DFT results

| Crystal | Space group | System | Functional | Result |
|---|---|---|---|---|
| TiMoC | I41md | - | PBEsol | resistivity times mean free path, ρλ (in the basal plane) 12.31 10⁻¹⁶ Ω m²; resistivity times mean free path, ρλ (along c) 17.94 10⁻¹⁶ Ω m²; Poisson's ratio (Hill average) 0.325; longitudinal speed of sound in a polycrystal 6.853 km/s; transverse speed of sound in a polycrystal 3.492 km/s; elastic Debye temperature 500.5 K |
| PdCuSnSb | P3m1 | - | PBEsol | resistivity times mean free path, ρλ (in the basal plane) 9.158 10⁻¹⁶ Ω m²; resistivity times mean free path, ρλ (along c) 13.00 10⁻¹⁶ Ω m² |
| LaRuC | P4/nmm | - | PBEsol | resistivity times mean free path, ρλ (in the basal plane) 12.97 10⁻¹⁶ Ω m²; resistivity times mean free path, ρλ (along c) 11.83 10⁻¹⁶ Ω m²; Poisson's ratio (Hill average) 0.270; longitudinal speed of sound in a polycrystal 3.845 km/s; transverse speed of sound in a polycrystal 2.159 km/s; elastic Debye temperature 268.9 K |
| D022-TiGa3 | I4/mmm | +1% biaxial strain in the (001) plane | PBEsol | resistivity times mean free path, ρλ (in the basal plane) 14.08 10⁻¹⁶ Ω m²; resistivity times mean free path, ρλ (along c) 15.15 10⁻¹⁶ Ω m²; energy relative to the unstrained cell 2.609 meV/atom; mean in-plane stress, positive in tension 2.565 GPa |
| HfRh3 | Pm-3m | -2.4% biaxial strain in the (001) plane | r²SCAN | resistivity times mean free path, ρλ (in the basal plane) 7.108 10⁻¹⁶ Ω m²; resistivity times mean free path, ρλ (along c) 7.650 10⁻¹⁶ Ω m²; energy relative to the unstrained cell 20.85 meV/atom; mean in-plane stress, positive in tension -9.613 GPa |
| B2 YZn | - | +2% biaxial strain in the (001) plane, other dimensions held | r²SCAN | resistivity times mean free path, ρλ (in the basal plane) 11.26 10⁻¹⁶ Ω m²; resistivity times mean free path, ρλ (along c) 11.64 10⁻¹⁶ Ω m²; energy relative to the unstrained cell 7.945 meV/atom; mean in-plane stress, positive in tension 2.777 GPa |
| γ-TiCu | P4/nmm | - | r²SCAN | resistivity times mean free path, ρλ (in the basal plane) 9.825 10⁻¹⁶ Ω m²; resistivity times mean free path, ρλ (along c) 16.26 10⁻¹⁶ Ω m² |
| ZrTaCu2 | P-6m2 | - | PBEsol | resistivity times mean free path, ρλ (in the basal plane) 13.29 10⁻¹⁶ Ω m²; resistivity times mean free path, ρλ (along c) 15.00 10⁻¹⁶ Ω m²; Poisson's ratio (Hill average) 0.366; longitudinal speed of sound in a polycrystal 4.273 km/s; transverse speed of sound in a polycrystal 1.963 km/s; elastic Debye temperature 262.4 K |
| VGeSi | P4/nmm | - | PBEsol | resistivity times mean free path, ρλ (in the basal plane) 11.29 10⁻¹⁶ Ω m²; resistivity times mean free path, ρλ (along c) 16.24 10⁻¹⁶ Ω m²; Poisson's ratio (Hill average) 0.200 |
| hexagonal Ag2O | - | on the lattice of Ag2F | r²SCAN | resistivity times mean free path, ρλ (in the basal plane) 11.80 10⁻¹⁶ Ω m²; resistivity times mean free path, ρλ (along c) 13.74 10⁻¹⁶ Ω m² |
| fcc Ir | Fm-3m | +2.4% uniaxial strain along [001] | AM05 | resistivity times mean free path, ρλ (in the basal plane) 3.800 10⁻¹⁶ Ω m²; resistivity times mean free path, ρλ (along c) 3.564 10⁻¹⁶ Ω m² |
| hcp Mg | - | - | PBE | resistivity times mean free path, ρλ (in the basal plane) 9.640 10⁻¹⁶ Ω m²; resistivity times mean free path, ρλ (along c) 8.986 10⁻¹⁶ Ω m² |
| YB2 | I4/mmm | - | r²SCAN | resistivity times mean free path, ρλ (in the basal plane) 13.56 10⁻¹⁶ Ω m²; resistivity times mean free path, ρλ (along c) 6.598 10⁻¹⁶ Ω m² |
| WMoN | R3m | - | r²SCAN | resistivity times mean free path, ρλ (in the basal plane) 9.994 10⁻¹⁶ Ω m²; resistivity times mean free path, ρλ (along c) 14.31 10⁻¹⁶ Ω m² |
| gamma-TiAl | P4/mmm | at 6 GPa | PBEsol | resistivity times mean free path, ρλ (in the basal plane) 7.699 10⁻¹⁶ Ω m²; resistivity times mean free path, ρλ (along c) 9.834 10⁻¹⁶ Ω m² |
| tetragonal YC2 | I4/mmm | at 3 GPa | PBEsol | resistivity times mean free path, ρλ (in the basal plane) 11.36 10⁻¹⁶ Ω m²; resistivity times mean free path, ρλ (along c) 7.991 10⁻¹⁶ Ω m² |
| AuCu3-type YIn3 | Pm-3m | +1% biaxial strain in the (001) plane | PBEsol | resistivity times mean free path, ρλ (in the basal plane) 11.88 10⁻¹⁶ Ω m²; resistivity times mean free path, ρλ (along c) 10.16 10⁻¹⁶ Ω m²; energy relative to the unstrained cell 1.941 meV/atom; mean in-plane stress, positive in tension 1.253 GPa |
| NbC | P-6m2 | on the lattice of NbN | PBEsol | resistivity times mean free path, ρλ (in the basal plane) 6.505 10⁻¹⁶ Ω m²; resistivity times mean free path, ρλ (along c) 7.109 10⁻¹⁶ Ω m² |
| Zr2CN | P-3m1 | - | PBEsol | resistivity times mean free path, ρλ (in the basal plane) 21.66 10⁻¹⁶ Ω m²; resistivity times mean free path, ρλ (along c) 8.083 10⁻¹⁶ Ω m² |
| BV2 | P-3m1 | on the lattice of CV2 | r²SCAN | resistivity times mean free path, ρλ (in the basal plane) 7.177 10⁻¹⁶ Ω m²; resistivity times mean free path, ρλ (along c) 15.82 10⁻¹⁶ Ω m² |
| Ga2PSb | R-3m | - | r²SCAN | resistivity times mean free path, ρλ (in the basal plane) 9.007 10⁻¹⁶ Ω m²; resistivity times mean free path, ρλ (along c) 10.39 10⁻¹⁶ Ω m² |
| Ag | Fm-3m | -0.75% biaxial strain in the (001) plane | r²SCAN | resistivity times mean free path, ρλ (in the basal plane) 8.461 10⁻¹⁶ Ω m²; resistivity times mean free path, ρλ (along c) 8.415 10⁻¹⁶ Ω m²; energy relative to the unstrained cell 0.355 meV/atom; mean in-plane stress, positive in tension -0.530 GPa |
| WTa2 | P-3m1 | - | r²SCAN | resistivity times mean free path, ρλ (in the basal plane) 6.206 10⁻¹⁶ Ω m²; resistivity times mean free path, ρλ (along c) 7.117 10⁻¹⁶ Ω m² |
| CsCl-type ScRu | - | +1% biaxial strain in the (001) plane | r²SCAN | resistivity times mean free path, ρλ (in the basal plane) 6.606 10⁻¹⁶ Ω m²; resistivity times mean free path, ρλ (along c) 6.469 10⁻¹⁶ Ω m²; energy relative to the unstrained cell 2.630 meV/atom; mean in-plane stress, positive in tension 2.678 GPa |